La2NI2F (space group Ibam); r2SCAN+rVV10; m*_h,∥c 1.0 m₀; b-axis hole effective mass 1.6 m₀; m_h* along a 3.2 m₀
AlBa3S4Br (space group Pnma); r2SCAN+rVV10; b-axis hole effective mass 0.97 m₀; m*_h,∥c 1.5 m₀; m_h* along a 6.3 m₀